First-principles data

Stillinger-Weber (force field) run on Cd3Hg3Se2Te4 (space group Cm), -1.2% uniaxial strain along [010] finished: volume = 31.6 Å³ per atom
HSE06 run on Ta2CrIr (space group #123) finished: density of states within about 0.2 eV of the Fermi level = 0.542 states/eV per atom, mean Fermi velocity = 4.250 10⁵ m/s
PBEsol run on InGa3PSb2As (space group Pmm2) finished: bulk modulus = 58 GPa
MACE-MPA-0 (machine-learned potential) run on SrPbHf2O6 (space group #44) finished: energy of formation = -3.15 eV per atom